DFT results

- the aqueous reaction CH3C(O)OOH + SiH2(OH)(AsH2) → CH3COOH + SiH2(OH)(OAsH2), undissociated molecules at 1 mol/L in pure water, no explicit solvent: r²SCAN-D4/SMD//B3LYP-D4 (remark: checked against only a few measurements) Gibbs energy of reaction at 25 °C -368.8 kJ/mol
- HF + GeH(OH)(GeH₃)₂ reaction yielding H₂O + GeHF(GeH₃)₂ in water, non-ionized species at 1 mol·L⁻¹ in pure water, solvent not modeled explicitly: r²SCAN-D4/SMD//B3LYP-D4 (remark: checked against only a few measurements; the continuum hydrates HF too weakly) Gibbs energy of reaction at 25 °C -32.9 kJ/mol
- H₃PO₄ + Sn(OH)₃(OIn(OH)₂(H₂O)) → Sn(OH)₃(OP(O)(OH)₂) + In(OH)₃(H₂O) (aqueous phase), non-ionized species at 1 mol·L⁻¹ in pure water, solvent not modeled explicitly: PBE0-D3(BJ)/SMD//B3LYP-D4 (remark: checked against only a few measurements) Gibbs energy of reaction at 25 °C -4.5 kJ/mol
- SiF₃(SiH₃) + H₂O₂ reaction yielding SiF₃(OSiH₃) + H₂O in water, non-ionized species at 1 mol·L⁻¹ in pure water, solvent not modeled explicitly: ωB97M-V/C-PCM//B3LYP-D4 (remark: checked against only a few measurements) Gibbs energy of reaction at 25 °C -536.7 kJ/mol
- HF + Si(SiH₃)₂(OSiH₃)₂ reaction yielding SiF(SiH₃)(OSiH₃)₂ + SiH₄ in water, non-ionized species at 1 mol·L⁻¹ in pure water, solvent not modeled explicitly: ωB97M-V/C-PCM//B3LYP-D4 (remark: checked against only a few measurements) Gibbs energy of reaction at 25 °C -165.4 kJ/mol
- aqueous [Si(OH)(BH₃)(SiH₃)₂]⁻ → [Si(OH)(BH₃)(SiH₃)(OSiH₃)]⁻ conversion by CH₃C(O)OOH with release of CH₃COOH, non-ionized species at 1 mol·L⁻¹ in pure water, solvent not modeled explicitly: ωB97M-V/C-PCM//B3LYP-D4 (remark: checked against only a few measurements) Gibbs energy of reaction at 25 °C -525.2 kJ/mol
- H₂O₂ + Al(OH)₂(SbH₂)(H₂O) reaction yielding H₂O + Al(OH)₂(OSbH₂)(H₂O) in water, non-ionized species at 1 mol·L⁻¹ in pure water, solvent not modeled explicitly: LC-ωPBE-D3(BJ)/SMD//B3LYP-D4 (remark: checked against only a few measurements) Gibbs energy of reaction at 25 °C -425.9 kJ/mol
- the aqueous reaction Si(NH2)3(N(CH3)(SiH3)) + H2O → SiH3(NHCH3) + Si(OH)(NH2)3, undissociated molecules at 1 mol/L in pure water, no explicit solvent: ωB97M-V/C-PCM//B3LYP-D4 (remark: checked against only a few measurements) Gibbs energy of reaction at 25 °C -50.6 kJ/mol